Calculated properties

formula  case  method  remark  CBM depth below vacuum [eV]
CuTe2Cl  freestanding sheet  revPBE+D3(BJ)  -  3.98
BiSbTe3  freestanding sheet, ε_biax = +1.5% in plane  PBE+D3(BJ)  -  4.53
As  freestanding sheet, +3% in-plane uniaxial strain perpendicular to the shortest lattice vector  PBEsol  -  3.87
W3S4Se2  freestanding sheet  PBEsol  doubtful  3.40
GeSSe  freestanding sheet  PBE  -  5.72
ScSbSe2Te  freestanding sheet, ε_biax = +1% in plane  PBEsol  doubtful  4.19
ZnCl2  sheet, -2% biaxial strain in its plane  HSE06@PBE  -  2.77
GaS  sheet, on the lattice of GaSe  r2SCAN+D3(BJ)  -  4.30
SnPtSe4  sheet, +2.25% biaxial strain in its plane  optB88-vdW  -  4.91
ordered SnS1.25Se0.75  freestanding sheet  LDA  doubtful  5.37
BiSbSeTe2  freestanding sheet, uniaxially strained by +1.5% along a shortest lattice vector  PBEsol  -  4.58
ZnTeO4  freestanding sheet, lattice fixed to that of ZnWO4  PBE  -  5.96
ScGe2SbS5  freestanding sheet, uniaxially strained by +2% along a shortest lattice vector  r2SCAN  doubtful  5.65
ordered Cd0.5Hg0.5Br2  freestanding sheet, +3.2% in-plane uniaxial strain perpendicular to the shortest lattice vector, other dimensions fixed  PBE  -  4.99
InS  sheet, +0.8% uniaxial strain in its plane, at right angles to a shortest lattice vector  PBEsol+D3(BJ)  -  4.64
BiSb3Te6  freestanding sheet  PBEsol  -  4.52
ordered W0.5Mo0.5S2  freestanding sheet, +2% in-plane uniaxial strain perpendicular to the shortest lattice vector  PBEsol  -  4.12
Sn3S2Se4  freestanding sheet, ε_biax = +1.6% in plane  PBEsol  doubtful  5.22
WSeTe  freestanding sheet, ε_biax = -1% in plane  r2SCAN+D3(BJ)  doubtful  3.87
MnBi2Te4  freestanding sheet, ε_biax = +1.5% in plane  PBEsol  -  4.19
Sc3SbTe6  freestanding sheet  PBEsol  doubtful  4.90
MoSSe  freestanding sheet, ε_biax = +1.5% in plane  r2SCAN  -  4.43
InSbTe3  freestanding sheet, ε_biax = -1.5% in plane  PBEsol+D3+SOC  doubtful  4.47
B2PN  sheet, -1.5% biaxial strain in its plane  WC  -  3.14